DFT (r2SCAN) gives a (103)-oriented surface of Co2Si2Y [I4/mmm] (spin-paired calculation) a surface energy of 1.9 J/m².

DFT (r2SCAN) predicts that the (111) surface of ZnTa2N4 [Fd-3m] has a surface energy of 1.7 J/m².

DFT (r2SCAN) gives a (10-10)-oriented surface of ordered ZrSb0.5P0.5 [P6_3/mmc] a surface energy of 1.2 J/m².

r2SCAN+rVV10 predicts that a (100)-oriented surface of Na2S3Zn2 [C2/c] has a surface energy of 0.5 J/m².

r2SCAN+U predicts that a (11-1)-oriented surface of MnO3Si [C2/c] has a surface energy of 1.1 J/m².

DFT (r2SCAN) predicts that a (201)-oriented surface of ordered Ba0.25Sr0.75Ag [Pm] has a surface energy of 0.5 J/m².

DFT (r2SCAN) predicts that the (11-1) surface of CsGaH3 [C2/m] (remark: perhaps lowered by a distortion) has a surface energy of 0.1 J/m².

DFT (r2SCAN) gives the (110) surface of Cu3VSe2S2 [Cmm2] a surface energy of 0.5 J/m².

DFT (r2SCAN) predicts that a (11-23)-oriented surface of Al2Mo3Nb3 [R32] has a surface energy of 2.5 J/m².

DFT (r2SCAN) predicts that the (110) surface of TiOF [P4/mmm] has a surface energy of 1.0 J/m².

DFT (r2SCAN) gives a (11-21)-oriented surface of InPrRh [P-62m] a surface energy of 1.1 J/m².

DFT (r2SCAN) gives a (01-15)-oriented surface of AlFe3Lu2 [R-3m] a surface energy of 1.7 J/m².

DFT (r2SCAN) gives the (130) surface of Ta2Cr3Si [Cmcm] (no spin) a surface energy of 3.3 J/m².

DFT (r2SCAN) predicts that a (001)-oriented surface of BBeW2 [Amm2] has a surface energy of 3.1 J/m².

DFT (r2SCAN) gives a (101)-oriented surface of B2CoIr5Sc2 [P4/mbm] (spin-paired calculation) a surface energy of 2.5 J/m².

DFT (r2SCAN) gives a (111)-oriented surface of antiperovskite NTi3Tl a surface energy of 1.8 J/m².

DFT (r2SCAN) gives a (100)-oriented surface of CuP2 [P2_1/c] a surface energy of 0.5 J/m².

DFT (PBEsol) predicts that the (041) surface of Ba3Al2Ge3 [Cmcm] has a surface energy of 0.5 J/m².

DFT (r2SCAN) predicts that the (0001) surface of η-Hf3N2 [R-3m] has a surface energy of 2.6 J/m².

DFT (r2SCAN) gives a (110)-oriented surface of ErPr2Si2 [P4/mbm] a surface energy of 1.3 J/m².

DFT (r2SCAN) predicts that a (110)-oriented surface of AgCoZr4 [P4/mmm] has a surface energy of 1.8 J/m².

DFT (r2SCAN) predicts that the (001) surface of NiIrGe2 [P21/m] (no spin) has a surface energy of 1.6 J/m².

DFT (r2SCAN) gives a (0001)-oriented surface of C2Ti2Zr [R-3m] a surface energy of 1.7 J/m².

r2SCAN+rVV10 predicts that a (111)-oriented surface of perovskite-type BLuRh3 has a surface energy of 2.6 J/m².